r2SCAN run on SrIrAgGe (space group P4/nmm, no. 129) finished: 5d orbital population per Ir atom (occupied states) = 8.2, mean energy of the filled iridium 5d states measured from the Fermi level = -3.18 eV, 4d orbital population per Ag atom (occupied states) = 9.9, mean energy of the filled silver 4d states measured from the Fermi level = -4.82 eV, 4s orbital population per Ge atom (occupied states) = 1.6, mean energy of the filled germanium 4s states measured from the Fermi level = -9.13 eV
r2SCAN+rVV10 run on C9H12ClN3O4 (space group P-1) finished: 2p orbital population per C atom (occupied states) = 2.7, centroid of the occupied C 2p PDOS (E_VBM = 0) = -4.99 eV, 1s orbital population per H atom (occupied states) = 0.6, centroid of the occupied H 1s PDOS (E_VBM = 0) = -5.98 eV, 2p orbital population per O atom (occupied states) = 4.5, centroid of the occupied O 2p PDOS (E_VBM = 0) = -3.59 eV